Computed values

Formula & Symmetry & System & Functional & Remark & Result \\
\hline
orthorhombic TiLu$_2$O$_5$(101) slab & Pnma & top layer O, then Ti, Lu, O, 2 O, O, O, Ti, Lu, LuO and O, from the bulk band edges & r2SCAN & - & electron affinity (EA) 2.88 eV \\
orthorhombic Ta$_3$LaO$_9$ & Pnma & H$_{i}$ & r2SCAN with HSE06 band edges & - & charge-state transition level (+1/−1) referenced to the VBM 3.58 eV; charge-state transition level (+1/−1) under the CBM 0.71 eV \\
monoclinic Bi$_3$O$_5$(110) slab & C2/m & top layer O, then Bi & r2SCAN & - & displacement of surface oxygen atoms away from the middle of the slab -0.14 Å \\
monoclinic Mn$_2$Sb$_3$Te(100) slab & Pm & top layer a half-occupied layer of Mn, then Te & r2SCAN & - & electron work function 5.00 eV \\
tetragonal CdGeN$_2$(110) slab & I-42d & top layer N, then CdGe, from the bulk band edges & r2SCAN & - & electron affinity (EA) 4.72 eV \\
HgMgTe (Hg content 62.9%) & F-43m & chemically disordered alloy & HSE06 & - & calculated VBM–CBM gap 1.06 eV \\
orthorhombic VNbP & Pnma & dilute-limit Si incorporation & r2SCAN & it replaces P; with a chemical potential of -2.75 eV for the replaced atom & impurity solution energy relative to its pure element -1.98 eV \\
tetragonal Sn$_2$TlBr$_5$(001) slab & I4/mcm & top layer a half-occupied layer of Tl, then 2 Br, from the bulk band edges & r2SCAN+rVV10 & - & E$_{vac}$ − E$_{VBM}$ 5.92 eV \\
hcp Er(10-11) slab & - & top layer Er, then Er & r2SCAN & - & displacement of surface erbium atoms away from the middle of the slab -0.10 Å \\
monoclinic MgSrB$_2$O$_5$ & P2$_1$/c & N$_{O}$, Wyckoff 4e, x = 0.28, y = 0.08, z = 0.55 & DD-RSH-CAM & - & charge-state transition level (+1/0) referenced to the VBM 2.30 eV; charge-state transition level (+1/0) under the CBM 6.69 eV; charge-state transition level (0/−1) referenced to the VBM 4.22 eV; charge-state transition level (0/−1) under the CBM 4.77 eV \\
Ba2HoInSe5 & Cmc21 & (010) surface, ending in Se over InSe & r2SCAN+rVV10 & 4f levels left out & E − E$_{VBM}$ of occupied surface states 0.62 eV; half the trace of the surface stress tensor (tensile positive) 0.4 N/m \\
monoclinic Zr$_2$CoS$_4$(100) slab & Cm & top layer Co, then Co and 4 S, from the bulk band edges & r2SCAN & - & E$_{vac}$ − E$_{VBM}$ 4.48 eV \\
trigonal Zn$_2$SrN$_2$(10-11) slab & P-3m1 & top layer Zn, then N & r2SCAN & - & surface energy per unit area 0.71 J m-2 \\
chalcopyrite SnCdAs$_2$ & I-42d & Al$_{Sn}$, at the chemical potential limit most favorable to the defect & r2SCAN+rVV10 with HSE06 band edges & - & defect formation energy of the +1 charge state for E$_F$ at the valence band edge 1.33 eV; defect formation energy of the 0 charge state for E$_F$ at the valence band edge 0.53 eV; defect formation energy of the -1 charge state for E$_F$ at the valence band edge 0.55 eV \\
monoclinic CdAg$_4$Si$_2$S$_7$ & Cc & F$_{S}$, under growth conditions most conducive to the defect, on the 4a site at (0.39, 0.2, 0.62) & r2SCAN with HSE06 band edges & - & defect formation energy of the +1 charge state for E$_F$ at the valence band edge -0.07 eV; defect formation energy of the 0 charge state for E$_F$ at the valence band edge 2.04 eV; defect formation energy of the -1 charge state for E$_F$ at the valence band edge 3.47 eV; defect formation energy of the -2 charge state for E$_F$ at the valence band edge 6.05 eV; defect formation energy of the -3 charge state for E$_F$ at the valence band edge 8.91 eV \\
Au & - & migration of the Ta$_{Au}$–V$_{Au}$ pair & r2SCAN & - & E$_m$ (3D) 1.71 eV; energy at the top of the highest solute-atom jump 1.71 eV; activation energy of diffusion 2.04 eV; vacancy formation energy 0.46 eV; solute-vacancy binding energy (positive = attractive) 0.13 eV \\
tetragonal MoAl$_2$O$_6$ & P4$_2$/mnm & Al$_{Mo}$ & r2SCAN with HSE06 band edges & further charges may be stable & number of unpaired spins in charge state -1 0.00; number of unpaired spins in charge state -2 1; number of unpaired spins in charge state -3 0.00 \\
Y6Ni20P13 & P-6 & (10-10) surface, ending in Y over P & r2SCAN & - & electron work function 3.36 eV \\
monoclinic V$_3$LaO$_9$ & P2$_1$/m & Cl$_{O}$, Wyckoff 2e, fractional coordinates (0.07, 0.25, 0.35), defect formation energy minimized over allowed chemical potentials & r2SCAN with HSE06 band edges & further charges may be stable & defect formation energy of the +1 charge state for E$_F$ at the valence band edge -0.98 eV; defect formation energy of the 0 charge state for E$_F$ at the valence band edge 1.75 eV \\
triclinic BaAs$_2$F$_{12}$ & P1 & Ge$_{As}$, under growth conditions most conducive to the defect, on the 1a site at (0.9, 0.67, 0.74) & r2SCAN+rVV10 with HSE06 band edges & further charges may be stable & formation energy (E$_F$ = E$_g$/2) 0.50 eV \\
orthorhombic SrBa$_2$O$_3$(001) slab & Immm & top layer a half-occupied layer of SrO, then O, from the bulk band edges & r2SCAN & - & E$_{vac}$ − E$_{VBM}$ 3.48 eV \\
orthorhombic Y$_2$CaO$_4$ & Cmcm & V$_{Y}$ & r2SCAN with HSE06 band edges & further charges may be stable & ZPL (e⁻ capture at q = -2) 2.84 eV; Franck–Condon shift for electron capture at charge -2 1.07 eV; average vibrational quantum for electron capture by a centre of charge -2 48 meV; lower-bound estimate of the Huang–Rhys parameter S for electron trapping in charge state -2 22.2; classical barrier height E$_b$ for radiationless electron capture at defect charge -2 0.73 eV; peak photon energy emitted if electron capture by the -2 charge state is radiative 1.77 eV \\
monoclinic ZrO$_2$ & P2$_1$/c & Hf$_{Zr}$–Si$_{Zr}$ & PBE0 & some electrons of Hf_Zr–Si_Zr(-2) may be the host's own; some electrons of Si_Zr(-2) may be the host's own & binding energy of the complex (isolated defects minus complex) for Hf$_{Zr}^{0}$ + Si$_{Zr}^{-2}$ → (Hf$_{Zr}$-Si$_{Zr}$)$^{-2}$ 0.02 eV \\
rhombohedral AlIr$_3$Y$_2$(0001) slab & R-3m & top layer a half-occupied layer of Al, then Y & r2SCAN & - & electron work function 3.00 eV \\